First-principles data

Crystal & Space group & Case & Functional & Remark & net magnetic moment of the simulation cell (spin only) [μ_B] & Highest spin moment of any atom [μ_B] \\
\hline
SbVC₂ & R3m & neutral antisite vanadium on the Sb sublattice, 28-atom cell & GGA-PBEsol & doubtful: the moment doesn't fit the electron count, so bands are partly filled on this k-mesh & 1.167 & 0.252 \\